Simulation summary

- (101) MoPt₅Cu₄ surface (space group #123), film 5.4 angstroms in thickness: DFT-PBEsol WF 5.13 eV
- (010) Hf₄CN surface (space group #65), film 15.1 angstroms in thickness: hybrid DFT (HSE06) WF 3.46 eV
- (111) L12 Co₃Pd surface, film 8.3 angstroms in thickness: DFT-PBEsol WF 5.15 eV
- (001) CaIn₃Bi₂ surface (space group #15), film 4.5 angstroms in thickness: hybrid DFT (HSE06) WF 4.37 eV
- Ag3Al7 (space group C2/m), (110) surface, 8.7 Å film: HSEsol WF 4.13 eV
- (001) CaPtSi surface (space group #198), film 9.5 angstroms in thickness: hybrid DFT (HSE06) WF 3.79 eV
- MoAl, film, in (100) orientation,, around 8 angstroms thick, outermost aluminum swapped out for titanium: DFT-PBEsol WF 4.15 eV
- Ti3Ga2N (space group P4132), (001) surface, 10.2 Å film: hybrid DFT (HSE06) WF 3.81 eV
- (10-11) CoNi surface (space group #164), film 6.2 angstroms in thickness: DFT (r2SCAN) WF 4.42 eV
- MgSc3Fe2 (space group P4/mmm), (110) surface, 4.4 Å film: DFT-PBEsol WF 2.82 eV
- (10-10) Ca₃PdGa₃Ge₂ surface (space group #189), film 17.9 angstroms in thickness: DFT (r2SCAN) WF 3.07 eV
- TaIr2 (space group I41/amd), (001) surface, 12.0 Å film: DFT-PBEsol WF 5.08 eV